{"compound": "α-Al2O3", "space_group": "R-3c", "system": "Ca on Al's site next to Ge on Al's site, charge +1, spin 1/2, about C1 symmetry, nucleus: O with 4 Al at 1.87 to 2.18 Å and 1 O at 2.12 Å, with the most spin", "method": "DFT-HSE06", "isotropic hyperfine interaction with the oxygen-17 nucleus [MHz]": -59.9, "A_dip(¹⁷O) (A∥ = A_iso + 2A_dip) [MHz]": -80.9, "e²qQ/h for ¹⁷O [MHz]": -8.34, "asymmetry parameter η": 0.40, "N↑ − N↓ in the atom's Voronoi cell [electrons]": 0.490, "s-orbital spin population in the atom's PAW sphere [electrons]": 0.011}
{"compound": "monoclinic hafnium oxide", "system": "vacancy on the O sublattice next to Sc incorporated on the Hf sublattice (V_O–Sc_Hf), charge 0, spin 1/2, on the O site with 3 Hf at a mean 2.08 Å, about C1 symmetry, nucleus: O with 3 Hf at 2.10 to 2.26 Å and 1 Sc at 2.23 Å, 4.43 Å from the atom with the most spin", "method": "r2SCAN on HSE06 geometries", "remark": "in a test radical the isotropic part was over 25% off the all-electron value", "isotropic hyperfine interaction with the oxygen-17 nucleus [MHz]": -13.8, "A_dip(¹⁷O) (A∥ = A_iso + 2A_dip) [MHz]": -4.05}